[PBEsol] Cd3ZnTe3S [Pmm2] (remark: without LO-TO splitting): highest phonon wavenumber at q = 0 (without LO–TO splitting) = 256 cm⁻¹
[PBEsol] Ni3PdTl8 [Pm-3m] (remark: without LO-TO splitting): highest phonon wavenumber at q = 0 (without LO–TO splitting) = 149 cm⁻¹
[PBEsol] Ti4S7O [P1] (remark: without LO-TO splitting): highest phonon wavenumber at q = 0 (without LO–TO splitting) = 733 cm⁻¹
[PBEsol] CaPdF6 [Fm-3m] (remark: without LO-TO splitting): highest phonon wavenumber at q = 0 (without LO–TO splitting) = 624 cm⁻¹
[PBEsol] ordered In0.2Ga0.8N [I-4] (remark: without LO-TO splitting): highest phonon wavenumber at q = 0 (without LO–TO splitting) = 649 cm⁻¹
[HSE06] ZrRuNiZn [F-43m] (remark: without LO-TO splitting): highest phonon wavenumber at q = 0 (without LO–TO splitting) = 216 cm⁻¹
[PBEsol] VAs [I41md] (remark: without LO-TO splitting): highest phonon wavenumber at q = 0 (without LO–TO splitting) = 314 cm⁻¹
[PBEsol] CdPbSTe [Pmm2] (remark: without LO-TO splitting): highest phonon wavenumber at q = 0 (without LO–TO splitting) = 242 cm⁻¹
[PBEsol] B3N2P [I-4m2], at 6 GPa (remark: without LO-TO splitting): highest phonon wavenumber at q = 0 (without LO–TO splitting) = 1055 cm⁻¹
[PET-MAD-S 1.6 (machine-learned potential)] K2InCl5 [C2] (remark: without LO-TO splitting): highest phonon wavenumber at q = 0 (without LO–TO splitting) = 299 cm⁻¹
[PET-OMat-S (machine-learned potential)] BaCaSn [P4/nmm] (remark: without LO-TO splitting): highest phonon wavenumber at q = 0 (without LO–TO splitting) = 183 cm⁻¹
[r²SCAN] Al6Sn5 [R-3c] (remark: without LO-TO splitting): highest phonon wavenumber at q = 0 (without LO–TO splitting) = 305 cm⁻¹
[PBEsol] Cs2Y2CaMgSe6 [Amm2] (remark: without LO-TO splitting): highest phonon wavenumber at q = 0 (without LO–TO splitting) = 327 cm⁻¹
[HSE06] ordered MgAs0.5P3.5 [P1], -1% (001) biaxial strain (remark: without LO-TO splitting): highest phonon wavenumber at q = 0 (without LO–TO splitting) = 499 cm⁻¹
[MACE-MPA-0 (machine-learned potential)] RbKNb2O6 [R3m] (remark: without LO-TO splitting): highest phonon wavenumber at q = 0 (without LO–TO splitting) = 845 cm⁻¹
[HSE06] ordered Rb0.5Li0.5F [Cmcm] (remark: without LO-TO splitting): highest phonon wavenumber at q = 0 (without LO–TO splitting) = 509 cm⁻¹
[r2SCAN+D3(BJ)] Hf2SnS2Se4 [P3m1], under uniaxial strain of -1% in the [11-20] direction (remark: without LO-TO splitting): highest phonon wavenumber at q = 0 (without LO–TO splitting) = 334 cm⁻¹
[PBEsol] Mg2PdH4 [I4/mmm] (remark: without LO-TO splitting): highest phonon wavenumber at q = 0 (without LO–TO splitting) = 1903 cm⁻¹
[PBEsol] CuAgIn2Se2Te2 [P1], +1.5% shear deformation between [010] and [100] (remark: without LO-TO splitting): highest phonon wavenumber at q = 0 (without LO–TO splitting) = 201 cm⁻¹
[LDA] MgCu [P4/mmm], using the MgNi cell parameters (remark: without LO-TO splitting): highest phonon wavenumber at q = 0 (without LO–TO splitting) = 306 cm⁻¹
[EAM (force field)] alpha-Ti [P63/mmc], +1.2% biaxial strain in the (10-10) plane (remark: without LO-TO splitting): highest phonon wavenumber at q = 0 (without LO–TO splitting) = 304 cm⁻¹
[PBEsol] Au2ZnGeTe4 [I-42m] (remark: without LO-TO splitting): highest phonon wavenumber at q = 0 (without LO–TO splitting) = 204 cm⁻¹
[PBEsol] Y2AuO2 [I4/mmm] (remark: without LO-TO splitting): highest phonon wavenumber at q = 0 (without LO–TO splitting) = 537 cm⁻¹
[r²SCAN] AuB [I4/mmm] (remark: without LO-TO splitting): highest phonon wavenumber at q = 0 (without LO–TO splitting) = 906 cm⁻¹